{"compound": "In4AlP3Sb2", "space_group": "Cm", "method": "DFT-PBE", "formation energy [eV per atom]": -0.21}
{"compound": "Mg6VO8", "space_group": "I4/mmm", "method": "PBE+U", "formation energy [eV per atom]": -2.96}
{"compound": "Sb2TaNbS8", "system": "sheet, -0.5% biaxial strain in its plane", "method": "HSE06+D3(BJ)-ATM", "theoretical band gap [eV]": 0.00}
{"compound": "laurite (ruthenium disulphide)", "method": "DFT-PBEsol", "theoretical band gap [eV]": 0.48, "experimental value": "band gap = 1.3 eV"}